Calculated properties

LaPO4 in P21/c
functional: r2SCAN+U ΔSCF, scaled to measurement
energy of Ce³⁺'s lowest 4f-5d absorption: 4.51 eV
energy of Ce³⁺'s 5d-4f emission: 3.89 eV

Tl2LaCl5 in Pnma
functional: r2SCAN+U ΔSCF, scaled to measurement
energy of Ce³⁺'s lowest 4f-5d absorption: 3.75 eV
energy of Ce³⁺'s 5d-4f emission: 3.60 eV

YAG (yttrium aluminium garnet)
functional: r2SCAN+U ΔSCF, scaled to measurement
energy of Ce³⁺'s lowest 4f-5d absorption: 2.66 eV
energy of Ce³⁺'s 5d-4f emission: 2.34 eV